| Compound | Space group | Theory | Result | expt. |
|---|---|---|---|---|
| Cs4SiTe4(110) slab | P-43m | r2SCAN+rVV10 | surface energy 0.16 J/m2 | - |
| Gd2VO5 | C2/c | r2SCAN+U | formation energy -3.33 eV/atom | - |
| LiSiBO4 | Pc | evGW0 | calculated band gap 10.57 eV | - |
| Pd3Pb | Pm-3m | PBEsol | density 13.29 g/cm³; states at Fermi level 0.20 per eV per atom | density = 13.32 g/cm³ (zvyagintsevite) |